Simulation summary

DFT (LDA) run on MnRh2Al3 (No. 123) finished: magnetic moment per atom = 0.24 Bohr magnetons per atom
HISS run on MnFe2Co (R-3m) finished: magnetic moment per atom = 3.11 Bohr magnetons per atom